Compound  Symmetry  System  Theory  Lattice parameter along the a axis [Å]  Cell parameter along the b axis [Å]  c lattice constant [Å]  Crystallographic density Dx [g cm⁻³]  Mean nearest-neighbor separation [Å]  Shortest In–neighbor distance in the first coordination shell [Å]
In3GaTe2Se2  F222  biaxially strained by -1.5% in the (010) plane  DFT-PBE  6.948  11.81  11.62  5.759  2.905  2.656